First-principles data

- SiGe in P6̄m2, hexagonal: HSE06@PBE computed Eg^dir 0.990 eV
- HfPbO₄ in P4̄m2, tetragonal: GW (G0W0@PBE) computed bandgap 0.60 eV
- TiO₂ in P3₁21, trigonal: DFT (PBE) computed bandgap 3.40 eV; vs measured: TiO2 (anatase, I41/amd): band gap = 3.2 eV (bulk)
- WP in P6̄m2, hexagonal, (0001) biaxial strain, ε = -3%: PET-OMat-S (machine-learned potential) (remark: without LO-TO splitting) maximum zone-center phonon frequency (no LO-TO splitting) 393 cm⁻¹
- delafossite CuTaN2 in R-3m, +1.6% biaxial strain in the (10-10) plane, other dimensions held: r2SCAN meta-GGA mean distance to the closest neighbouring atom 1.941 Å, shortest center-to-vertex distance in the Ta coordination polyhedron 2.108 Å, maximum first-shell Ta–neighbour separation r_max 2.122 Å
- K2AuCuO4 in Amm2: DFT (PBEsol) average volume per atom 18.4 Å3/atom
- 1T-CrSe₂: r2SCAN meta-GGA (remark: doubtful: it includes the strain energy of another functional's geometry) ΔEf -0.63 eV atom⁻¹
- MoSeTe, sheet: DFT (PBEsol) computed bandgap 1.36 eV
- InSe, sheet, +3% biaxial strain in its plane: DFT (PBEsol) computed Eg^dir 1.814 eV
- MnO2 in P42nm, -3% biaxial strain in the (001) plane, other dimensions held: DFT (PBE) (remark: doubtful) energy relative to the unstrained structure 29.33 meV atom⁻¹
- TlIn2P3 in P3m1, +3% uniaxial strain along [1-100]: SevenNet-l3i5 (machine-learned potential) (remark: without LO-TO splitting) maximum zone-center phonon frequency (no LO-TO splitting) 322 cm⁻¹
- wurtzite ZnO in P63mc: PET-OMAD-S (machine-learned potential) elastic stiffness constant C44 33.56 GPa, Poisson's ratio (Hill) 0.377, polycrystalline longitudinal sound velocity 5.820 km/s, transverse elastic wave velocity in the polycrystal 2.591 km/s, elastic Debye temperature θD 382.2 K; vs measured: C44 = 42.5 GPa (hexagonal (6mm), single crystal), Poisson's ratio = 0.357 (wurtzite, single crystal, 293 K, Hill average from single-crystal constants, ultrasonic pulse), longitudinal speed of sound = 6350 m/s, or 6.35 km/s, transverse speed of sound = 2.95 km/s (zincite), Debye temperature = 400 K (wurtzite, 300 K)